* [NbO(C6H5O2)(OH)2(H2O)](aq), octahedral, singlet, ligand bound by 1 phenolic O and 1 phenolic OH, protonated at coordinated phenolic O; ligand, in any protonation state: catecholate: B3LYP-D4/C-PCM with 12 explicit outer waters number of hydrogen bonds accepted from the outer waters 5
* aqueous [VO(C6H7O7)(OH)(H2O)]⁺, octahedral, singlet, ligand bound by 1 alcohol O and 2 carboxyl O, protonated at carboxyl O ×3; ligand, in any protonation state: citrate: B3LYP-D4/C-PCM with 12 explicit outer waters number of hydrogen bonds accepted from the outer waters 4
* [MoO2(C3H5O3)(OH)(H2O)](aq), octahedral, singlet, ligand bound by 1 alcohol O and 1 carboxyl O, protonated at carboxyl O; ligand, in any protonation state: L-lactate: B3LYP-D4/C-PCM with 12 explicit outer waters number of hydrogen bonds accepted from the outer waters 4
* [TaO(C2H4NO2)2(OH)(H2O)](aq), pentagonal bipyramidal, singlet, ligand bound by 2 amine N and 2 carboxyl O; ligand, in any protonation state: glycinate: B3LYP-D4/C-PCM with 12 explicit outer waters number of hydrogen bonds accepted from the outer waters 7
* [MoO2(C7H5O3)(OH)(H2O)](aq), octahedral, singlet, ligand bound by 1 carboxyl O and 1 phenolic O, protonated at carboxyl O; ligand, in any protonation state: salicylate: B3LYP-D4/C-PCM with 12 explicit outer waters number of hydrogen bonds accepted from the outer waters 3